First-principles data

Calculations on a Ga atom (bonded to 4 O at 1.85 to 1.88 Å) (the lower in coupling of 2 such) in amorphous InGaZnO4 with a low mass density of 4.75 g cm⁻³ (defect-free, quenched sample 6) with HSE06 on r2SCAN geometries (remark: such values missed their lab check; a learned potential made the glass) yield a quadrupole coupling C_Q of ⁷¹Ga of 10.4 MHz.